Crystal  Symmetry  Case  Method  Remark  Result
(100) tetragonal La-Ir-Ga compound LaIrGa3 surface  No. 107  8.6 Å film  DFT-r2SCAN  doubtful  DOS within ~0.2 eV of E_F 0.498 states/eV per atom
Ta-Fe-Rh compound Ta4FeRh  -  slab model of the (101) surface, about 8 Å thick, with Co for the outermost Fe  DFT-PBEsol  -  DOS within ~0.2 eV of E_F 1.137 states/eV per atom
Cu2InSeS2  Cc  (010) surface, 5.8 Å film  DFT (LDA)  -  DOS within ~0.2 eV of E_F 0.927 states/eV per atom
(0001) rhombohedral Co-Ga-Al compound Co3Ga2Al2 surface  No. 166  19.2 Å film  DFT-PBEsol  -  DOS within ~0.2 eV of E_F 0.755 states/eV per atom
trigonal Hg-Bi compound HgBi2  No. 164  -  v2-sregTM  -  DOS within ~0.2 eV of E_F 0.298 states/eV per atom
(10-10) rhombohedral strontium gold silicide SrAu6Si surface  No. 166  7.7 Å film  r2SCAN+rVV10  -  DOS within ~0.2 eV of E_F 0.280 states/eV per atom
monoclinic HfTaS2Se2  No. 12  freestanding sheet, 2 layers  r2SCAN+D3(BJ)  -  DOS within ~0.2 eV of E_F 0.387 states/eV per atom
NdCoGe2  Cmcm  -  mBEEF  -  DOS within ~0.2 eV of E_F 0.822 states/eV per atom; DOS spin polarization near E_F 34.63 %; maximum site-projected spin moment 2.924 Bohr magnetons
(111) cubic zirconium iridium boride Zr2Ir6B surface  No. 225  13.9 Å film  DFT-PBEsol  -  DOS within ~0.2 eV of E_F 0.461 states/eV per atom
(001) orthorhombic Mg-Ti-Ir compound Mg5TiIr6 surface  No. 71  19.5 Å film  r2SCAN+D3(BJ)  -  DOS within ~0.2 eV of E_F 0.419 states/eV per atom
(001) orthorhombic Sr-Pd-Bi compound SrPd5Bi2 surface  No. 71  11.5 Å film  DFT-r2SCAN  -  DOS within ~0.2 eV of E_F 0.675 states/eV per atom
(100) tetragonal Ca-Cu-Al compound CaCu2Al2 surface  No. 139  8.3 Å film  HISS  doubtful  DOS within ~0.2 eV of E_F 0.390 states/eV per atom
monoclinic yttrium nickel silicide Y2NiSi2  No. 12  -  DFT-HSE06  -  DOS within ~0.2 eV of E_F 0.570 states/eV per atom
(100) monoclinic V-Mo compound V7Mo2 surface  No. 12  13.5 Å film  r2SCAN+D3(BJ)-ATM  -  DOS within ~0.2 eV of E_F 1.207 states/eV per atom
(001) orthorhombic hafnium molybdenum germanide HfMoGe surface  No. 62  4.1 Å film  DFT-r2SCAN  -  DOS within ~0.2 eV of E_F 0.869 states/eV per atom
(010) monoclinic Ca-Ni-Sn compound Ca3Ni2Sn4 surface  No. 12  4.6 Å film  DFT-r2SCAN  -  DOS within ~0.2 eV of E_F 0.666 states/eV per atom
Mg2Sc6O  Fm-3m  (111) surface, 5.2 Å film  DFT-PBEsol  -  DOS within ~0.2 eV of E_F 1.718 states/eV per atom
(11-20) trigonal Rh-Pd compound RhPd surface  No. 156  5.4 Å film  rev-vdW-DF2  -  DOS within ~0.2 eV of E_F 1.873 states/eV per atom
cubic cesium sodium titanium chloride Cs2NaTiCl6  No. 225  -  DFT-PBEsol  -  DOS within ~0.2 eV of E_F 0.734 states/eV per atom; DOS spin polarization near E_F 100 %; G_H 12.81 GPa; E_VRH 32.40 GPa; C11 44.38 GPa; C12 12.23 GPa
tetragonal La-Cu-Zn compound La3Cu2Zn  No. 123  -  DFT-HSE06  -  DOS within ~0.2 eV of E_F 0.748 states/eV per atom
Mg-Cu compound MgCu5  -  slab model of the (110) surface, about 10 Å thick ({311} on the underlying cubic axes), with Ag for the outermost Cu  SOGGA  -  DOS within ~0.2 eV of E_F 0.326 states/eV per atom
(001) monoclinic V-Mo compound V2Mo5 surface  No. 12  13.6 Å film  DFT-HSE06  -  DOS within ~0.2 eV of E_F 0.508 states/eV per atom
tetragonal Ti-Ta-Co compound Ti2TaCo3  No. 123  -  r2SCAN+rVV10  -  DOS within ~0.2 eV of E_F 0.868 states/eV per atom
(10-10) hexagonal Y-Ni-In compound Y3NiIn5 surface  No. 189  6.4 Å film  vdW-DF-cx  doubtful  DOS within ~0.2 eV of E_F 0.949 states/eV per atom
(110) tetragonal Y-Pt-In compound Y2PtIn surface  No. 123  10.0 Å film  DFT-r2SCAN  -  DOS within ~0.2 eV of E_F 0.584 states/eV per atom
(10-10) hexagonal Zr-Pd-Al compound Zr2PdAl3 surface  No. 194  9.2 Å film  HSEsol+SOC  -  DOS within ~0.2 eV of E_F 0.715 states/eV per atom
(100) tetragonal strontium copper zinc germanide SrCuZnGe2 surface  No. 129  4.3 Å film  HSE03  doubtful  DOS within ~0.2 eV of E_F 0.336 states/eV per atom
MgHf2C  R-3m  (11-20) surface, 9.8 Å film  DFT-PBEsol  -  DOS within ~0.2 eV of E_F 0.721 states/eV per atom
Pt5Zn4Ga  P4/mmm  (101) surface, 8.4 Å film  rev-vdW-DF2  doubtful: the cells may differ in a second way, such as a distortion that only some of them made, so their differences needn't come from the stated change  DOS within ~0.2 eV of E_F 0.295 states/eV per atom
tetragonal Ta-V-Mo compound Ta2VMo3  No. 123  -  DFT-PBEsol  -  DOS within ~0.2 eV of E_F 0.677 states/eV per atom; G_H 73.46 GPa; E_VRH 200.3 GPa; C11 397.1 GPa; C12 162.5 GPa; C13 168.2 GPa
tetragonal Ti2NbC2N  No. 107  -  DFT-PBEsol  -  DOS within ~0.2 eV of E_F 0.350 states/eV per atom; G_H 204.7 GPa; E_VRH 498.5 GPa; C11 554.7 GPa; C12 193.8 GPa; C13 140.5 GPa
NiAu2Zn2  -  (001) film, about 11 Å thick (on the ordered crystal's own axes)  DFT (LDA)  -  DOS within ~0.2 eV of E_F 0.447 states/eV per atom